DFT results

Formula; Symmetry; System; Method; Remark; E_f [eV atom⁻¹]; lab value
NiNbAs; P-62m, No. 189; -; LDA; -; -0.6; -
PbPdHf; Pnma, No. 62; -; PET-OMat-S (machine-learned potential); -; -0.2; -
Al8Ni2Rh4PtIr; Imm2, No. 44; -; r²SCAN; -; -1.0; -
HgCdZn5O7; R3m; -; HSE; doubtful: it includes the strain energy of another functional's geometry; -1.2; -
Ge2Si; I4/mmm, No. 139; relaxed from I4/mmm; GGA-PBEsol; -; 0.3; -
C7H6ClN3O4S2; P1; -; SevenNet-l3i5+D3(BJ) (machine-learned potential); -; -0.4; -
Sc2Mg3O6; R3m, No. 160; -; r²SCAN; -; -3.3; -
W3VSe8; Pmm2, No. 25; -; rev-vdW-DF2; -; -0.6; -
CuCoIrW; F-43m, No. 216; -; r²SCAN; -; 0.0; -
TiSc2N3; Cmcm, No. 63; -; r2SCAN+D3(BJ); -; -2.2; -
GeSb2Te4; I-4m2, No. 119; -; r2SCAN+SOC; doubtful: it includes the strain energy of another functional's geometry; 0.0; GeSb2Te4 (phase not stated): formation enthalpy -92 kJ/mol
Ni4CuCo3; Cm, No. 8; -; PET-OMat-S (machine-learned potential); -; 0.0; -